Calculated properties

With ωB97M-V/SMD//B3LYP-D4, we obtain for Si–Si bond scission by HF2⁻ in water for the silicon model cluster Si(SiH3)(OH)2–SiH3 (associative attack at 1 molar etchant, with 3 more water molecules included explicitly) (remark: this method missed its lab check; the change with temperature is unreliable) a free energy of activation ΔG_act (80 °C, max. rise from reactants or any prior minimum) of 57.6 kJ mol⁻¹ and a lg(k/s⁻¹) per bond from Eyring theory at 80 °C and c(etchant) = 1 mol/L of 4.3.

With ωB97M-V/SMD//B3LYP-D4, we obtain for Si-N bond breaking by acid hydrolysis (H3O⁺ in water, Si3N4 cluster model Si(NHSiH3)2F-NHSiH3) (associative attack at 1 molar etchant, with 3 more water molecules included explicitly) (remark: this method missed its lab check; the change with temperature is unreliable; ωB97M-V's Si-N barriers are far below those from measured etch rates) a free energy of activation ΔG_act (80 °C, max. rise from reactants or any prior minimum) of 56.7 kJ mol⁻¹, a lg(k/s⁻¹) per bond from Eyring theory at 80 °C and c(etchant) = 1 mol/L of 4.5, a free energy of activation ΔG_act (160 °C, max. rise from reactants or any prior minimum) of 72.9 kJ mol⁻¹ and a lg(k/s⁻¹) per bond from Eyring theory at 160 °C and c(etchant) = 1 mol/L of 4.2.

With ωB97M-V/SMD//B3LYP-D4, we obtain for aqueous-phase scission of the silicon–nitrogen bond in Si(CH3)(NH2)2-NHSiH3 (a molecular model for SiCN) by the F⁻ ion (associative attack at 1 molar etchant, with 3 more water molecules included explicitly) (remark: this method missed its lab check; the change with temperature is unreliable; ωB97M-V's Si-N barriers are far below those from measured etch rates) a free energy of activation ΔG_act (80 °C, max. rise from reactants or any prior minimum) of 104.6 kJ mol⁻¹ and a lg(k/s⁻¹) per bond from Eyring theory at 80 °C and c(etchant) = 1 mol/L of -2.6.

With ωB97M-V/SMD//B3LYP-D4, we obtain for the rupture of the Si–N bond of Si(NH2)2F-NHSiH3 (a model cluster for silicon nitride) by a water molecule with the aid of the F⁻ anion in aqueous solution (associative attack at 1 molar etchant, with 3 more water molecules included explicitly) (remark: this method missed its lab check; the change with temperature is unreliable; probably overstates the barrier, as another protonated group would leave first; ωB97M-V's Si-N barriers are far below those from measured etch rates) a free energy of activation ΔG_act (80 °C, max. rise from reactants or any prior minimum) of 73.6 kJ mol⁻¹ and a lg(k/s⁻¹) per bond from Eyring theory at 80 °C and c(etchant) = 1 mol/L of 2.0.

Calculations on Si-O bond breaking by H2O2(aq), without O-O scission, in SiO2 modeled as a Si(OH)2F-OSiH3 cluster (associative attack at 1 molar etchant, with 3 more water molecules included explicitly) with ωB97M-V/SMD//B3LYP-D4 (remark: this method missed its lab check; the change with temperature is unreliable) yield a free energy of activation ΔG_act (80 °C, max. rise from reactants or any prior minimum) of 90.1 kJ mol⁻¹ and a lg(k/s⁻¹) per bond from Eyring theory at 80 °C and c(etchant) = 1 mol/L of -0.5.

With ωB97M-V/SMD//B3LYP-D4, we obtain for Si–Si bond scission by HF2⁻ in water for the silicon model cluster Si(SiH3)2(OH)–SiH3 (associative attack at 1 molar etchant, with 4 more water molecules included explicitly) (remark: this method missed its lab check; the change with temperature is unreliable) a free energy of activation ΔG_act (80 °C, max. rise from reactants or any prior minimum) of 83.5 kJ mol⁻¹ and a lg(k/s⁻¹) per bond from Eyring theory at 80 °C and c(etchant) = 1 mol/L of 0.5.

With ωB97M-V/SMD//B3LYP-D4, we obtain for the aqueous cleavage of the Si-O bond of SiF3-OSO2OH (a cluster model of SiO2 in sulfuric acid) by HF2⁻ (associative attack at 1 molar etchant, with 3 more water molecules included explicitly) (remark: this method missed its lab check; the change with temperature is unreliable) a free energy of activation ΔG_act (80 °C, max. rise from reactants or any prior minimum) of 19.1 kJ mol⁻¹ and a lg(k/s⁻¹) per bond from Eyring theory at 80 °C and c(etchant) = 1 mol/L of 10.0.

With ωB97M-V/SMD//B3LYP-D4, we obtain for Si-N bond breaking by acid hydrolysis (H3O⁺ in water, Si3N4 cluster model Si(NHSiH3)(NH2)2-NH2) (associative attack at 1 molar etchant, with 3 more water molecules included explicitly) (remark: this method missed its lab check; the change with temperature is unreliable; ωB97M-V's Si-N barriers are far below those from measured etch rates) a free energy of activation ΔG_act (80 °C, max. rise from reactants or any prior minimum) of 24.9 kJ mol⁻¹, a lg(k/s⁻¹) per bond from Eyring theory at 80 °C and c(etchant) = 1 mol/L of 9.2, a free energy of activation ΔG_act (160 °C, max. rise from reactants or any prior minimum) of 34.4 kJ mol⁻¹ and a lg(k/s⁻¹) per bond from Eyring theory at 160 °C and c(etchant) = 1 mol/L of 8.8.

With ωB97M-V/SMD//B3LYP-D4, we obtain for Si–Si bond breaking by HF attack on Si(SiH3)2(OH)-SiH3 in water (cluster model for Si) (associative attack at 1 molar etchant, with 6 more water molecules included explicitly) (remark: this method missed its lab check; the change with temperature is unreliable) a free energy of activation ΔG_act (80 °C, max. rise from reactants or any prior minimum) of 104.4 kJ mol⁻¹ and a lg(k/s⁻¹) per bond from Eyring theory at 80 °C and c(etchant) = 1 mol/L of -2.6.

With ωB97M-V/SMD//B3LYP-D4, we obtain for the aqueous cleavage of the Sc-O bond of ScF2(H2O)-OSc(OH)2(H2O) (a cluster model of Sc2O3) by HF with H3O⁺ (3 further explicit waters, etchant at 1 mol/L, its parts already together, a path on which the metal first binds the new group) (remark: this method missed its lab check; the change with temperature is unreliable; the metal has fewer neighbors than in many solids, so may react far more easily than its film; the metal may hold too few waters; ωB97M-V's barriers on metals are below measured ones; forms with a further bridge, which can be much lower, were left out) a free energy of activation ΔG_act (80 °C, max. rise from reactants or any prior minimum) of 51.6 kJ mol⁻¹ and a log10 of the Eyring rate constant per bond (s⁻¹) at 80 °C and 1 M preassociated etchant of 5.2.

With ωB97M-V/SMD//B3LYP-D4, we obtain for the aqueous cleavage of the Si-Si bond of SiH(OH)2-SiH3 (a cluster model of silicon) by F⁻ (3 further explicit waters, etchant at 1 mol/L, associative path) (remark: this method missed its lab check; the change with temperature is unreliable) a free energy of activation ΔG_act (80 °C, max. rise from reactants or any prior minimum) of 51.1 kJ mol⁻¹ and a lg(k/s⁻¹) per bond from Eyring theory at 80 °C and c(etchant) = 1 mol/L of 5.3.

With ωB97M-V/SMD//B3LYP-D4, we obtain for the aqueous cleavage of the Si-O bond of Si(CH3)3-OSi(CH3)2(OSi(CH3)3) by OH⁻ (associative attack at 1 molar etchant, with 3 more water molecules included explicitly) (remark: this method missed its lab check; the change with temperature is unreliable) a free energy of activation ΔG_act (80 °C, max. rise from reactants or any prior minimum) of 94.9 kJ mol⁻¹ and a lg(k/s⁻¹) per bond from Eyring theory at 80 °C and c(etchant) = 1 mol/L of -1.2.